{"formula": "α-Ga4GeO8", "sg": "C2/m", "xc": "r²SCAN", "energy of formation [eV/atom]": -2.02}
{"formula": "Li8Pt4GaSb3", "sg": "P-43m", "xc": "r²SCAN, for the best-conducting or the mean polarisation", "remark": "above a zero of ε1 at 2.53 eV that is too damped to count", "energy of the lowest plasmon for the best-conducting or the mean polarisation [eV]": 14.24}